{"formula": "digallium pentatelluride (Ga2Te5)", "sg": "I4/m, #87", "case": "chromium incorporated on the gallium sublattice (CrGa), on 1 of 8 sublattice sites", "xc": "r2SCAN+rVV10", "total spin magnetic moment of the cell [μB]": 3, "max. atomic spin moment ms [μB]": 3.414}
{"formula": "silicon (Si)", "case": "substitutional cobalt (CoSi), on 1 of 32 sublattice sites", "xc": "WC", "total spin magnetic moment of the cell [μB]": 1, "max. atomic spin moment ms [μB]": 0.491}
{"formula": "monoclinic hafnia", "sg": "P21/c, #14", "case": "indium incorporated on the hafnium sublattice (InHf), on 1 of 8 sublattice sites", "xc": "DFT-r2SCAN", "total spin magnetic moment of the cell [μB]": 1, "max. atomic spin moment ms [μB]": 0.186}
{"formula": "BaTiO3", "sg": "Amm2", "case": "Ir substituting for Ti, 1 in 6", "xc": "DFT (LDA)", "total spin magnetic moment of the cell [μB]": 0.999, "max. atomic spin moment ms [μB]": 0.516}
{"formula": "Ni5Mg3O8", "sg": "R-3m, #166", "case": "aluminum incorporated on the nickel sublattice (AlNi) (site 1 of 3), on 1 of 10 sublattice sites", "xc": "DFT-r2SCAN", "remark": "not the ground state", "total spin magnetic moment of the cell [μB]": 17, "max. atomic spin moment ms [μB]": 1.658}
{"formula": "MnCs3I5", "sg": "I4/mcm, #140", "case": "neutral cesium monovacancy (VCs) (11-fold site), 36-atom simulation cell", "xc": "r2SCAN+rVV10", "total spin magnetic moment of the cell [μB]": 19, "max. atomic spin moment ms [μB]": 4.483}
{"formula": "MnSr2AsO6", "sg": "I4/m, #87", "case": "hydrogen incorporated on the oxygen sublattice (HO) (site 1 of 2), on 1 of 24 sublattice sites", "xc": "DFT-PBEsol", "total spin magnetic moment of the cell [μB]": 17, "max. atomic spin moment ms [μB]": 3.473}
{"formula": "In7N2PAs4", "sg": "Imm2, #44", "case": "neutral indium monovacancy (VIn) (site 5 of 7), 28-atom simulation cell", "xc": "DFT-HSE06", "remark": "doubtful: a missing or small moment may come from starting with too little spin, or none", "total spin magnetic moment of the cell [μB]": 0.000, "max. atomic spin moment ms [μB]": 0.000}
{"formula": "In2TeS4", "sg": "I4/m, #87", "case": "neutral indium monovacancy (VIn), 28-atom simulation cell", "xc": "vdW-DF2", "total spin magnetic moment of the cell [μB]": 2.999, "max. atomic spin moment ms [μB]": 0.347}
{"formula": "ordered ZnS0.875Se0.125", "sg": "P-4m2, #115", "case": "indium incorporated on the zinc sublattice (InZn) (site 3 of 4), x_In = 6.25%", "xc": "BEEF-vdW", "remark": "doubtful: the moment doesn't fit the electron count, so bands are partly filled on this k-mesh", "total spin magnetic moment of the cell [μB]": 0.750, "max. atomic spin moment ms [μB]": 0.200}
{"formula": "tribarium silicate (Ba3SiO5)", "sg": "P-43m, #215", "case": "bismuth incorporated on the silicon sublattice (BiSi), on 1 of 4 sublattice sites", "xc": "DFT (LDA)", "total spin magnetic moment of the cell [μB]": 0.999, "max. atomic spin moment ms [μB]": 0.158}
{"formula": "In2Al6AsSb7", "sg": "P3m1", "case": "neutral Sb vacancy (site 5 of 7), 48-atom cell", "xc": "rMS-RPBEl", "remark": "doubtful", "total spin magnetic moment of the cell [μB]": 1.001, "max. atomic spin moment ms [μB]": 0.071}
{"formula": "VNbO5", "sg": "Pnma, #62", "case": "gallium incorporated on the vanadium sublattice (Ga_{V}), on 1 of 4 sublattice sites", "xc": "BEEF-vdW", "remark": "doubtful: the moment doesn't fit the electron count, so bands are partly filled on this k-mesh", "total spin magnetic moment of the cell [μB]": 1.478, "max. atomic spin moment ms [μB]": 0.246}
{"formula": "zirconium dioxide (ZrO2)", "sg": "P42/nmc, #137", "case": "cadmium incorporated on the zirconium sublattice (CdZr), on 1 of 16 sublattice sites", "xc": "mTASK", "total spin magnetic moment of the cell [μB]": 2, "max. atomic spin moment ms [μB]": 0.250}
{"formula": "CoLaH6", "sg": "R-3m, #166", "case": "zirconium incorporated on the lanthanum sublattice (ZrLa), on 1 of 4 sublattice sites", "xc": "DFT-HSE06", "remark": "doubtful", "total spin magnetic moment of the cell [μB]": 0.250, "max. atomic spin moment ms [μB]": 0.108}
{"formula": "Cs4Sb2O5", "sg": "Cm, #8", "case": "neutral antimony monovacancy (VSb) (site 2 of 2), 44-atom simulation cell", "xc": "TM", "total spin magnetic moment of the cell [μB]": 2.999, "max. atomic spin moment ms [μB]": 0.706}